r²SCAN predicts that BaPtAs2O8 in P-3, #147 has a Pugh's ratio B/G of 1.59, a longitudinal elastic wave velocity (vl) of 4.18 km/s, a speed of sound (transverse waves) of 2.45 km/s, a mean sound speed of 2.71 km/s, a Debye characteristic temperature of 335 K and a κ_min of 0.87 W m⁻¹ K⁻¹.
r²SCAN+rVV10 gives C4H4ILiO5 in P2_1/c, #14 a H 1s PDOS per atom integrated over occupied states of 0.4, a mean energy of the filled hydrogen 1s states measured from the valence band edge of -6.72 eV, a C 2p PDOS per atom integrated over occupied states of 2.2, a mean energy of the filled carbon 2p states measured from the valence band edge of -5.34 eV, an O 2p PDOS per atom integrated over occupied states of 4.8 and a mean energy of the filled oxygen 2p states measured from the valence band edge of -3.76 eV.
r²SCAN+rVV10 predicts that FeCoCs2S4 in Fddd, #70 has an average Bader volume of Cs of 37.2 Å³, an average Bader volume of Co of 11.7 Å³, an average Bader volume of Fe of 11.4 Å³ and an average Bader volume of S of 32.2 Å³.
r²SCAN+U+rVV10 predicts that Ba2CoBr6 in P21/c has an E_hull of 10 meV atom⁻¹ and a density ρ of 4.80 g/cm^3.